Simulation summary

Formula, Space group, System, Method, Result
cubic Cu6O8Zn, Fm-3m, -, rSCAN, density of electronic states g(E) within roughly 0.4 eV on either side of the Fermi level 0.459 states/eV per atom
monoclinic C14H8O2, P21/c, P = 1 GPa, LDA, calculated smallest direct gap 1.844 eV